Calculated properties

formula, symmetry, method, energy relative to the ordered P2/c structure [meV atom⁻¹]
Hf2 N2 O1, P2, SevenNet-l3i5+D3(BJ) (machine-learned potential), -0.803